First-principles data

| Compound | System | Theory | Remark | Ionization energy [eV] |
|---|---|---|---|---|
| Sc6SSe4Te4 | 2D sheet | r2SCAN meta-GGA | - | 5.76 |
| Hf2ZrS2Se4 | sheet | DFT-LDA | - | 5.92 |
| SnPtSe4 | 2D sheet | WC | - | 5.48 |
| SnO | 2D sheet | DFT (PBEsol) | - | 5.45 |
| ordered Al0.5In0.25Ga0.25Te0.25Se0.75 | 2D sheet, +1% in-plane biaxial strain | PBE0@PBE | doubtful | 6.62 |
| Cd2SSe | sheet | HSE06 hybrid DFT | - | 5.40 |
| WSe2 | sheet | optB88-vdW | - | 5.29 |
| WSeTe | sheet, +2% uniaxial strain in its plane, at right angles to a shortest lattice vector, other dimensions held | HSE06 hybrid DFT | - | 5.17 |
| Bi3SbSe2Te4 | sheet, +1.5% biaxial strain in its plane | RPBE | doubtful | 5.70 |
| GeSSe | 2D sheet, lattice fixed to that of SnSSe | DFT-LDA | doubtful | 6.83 |
| ZrSSe | 2D sheet | DFT-LDA | - | 6.16 |
| ordered W0.75Mo0.25S2 | 2D sheet | PW91 | - | 5.85 |
| CaMg2I6 | 2D sheet | r2SCAN meta-GGA | - | 6.74 |
| GaSe | 2D sheet, +1% uniaxial strain along the shortest lattice vector | r2SCAN meta-GGA | - | 6.03 |
| SnSiS2Se2 | sheet, +1.5% biaxial strain in its plane | HSE06@PBE | doubtful | 6.71 |
| GaSbSeTe2 | sheet | rSCAN | doubtful | 4.91 |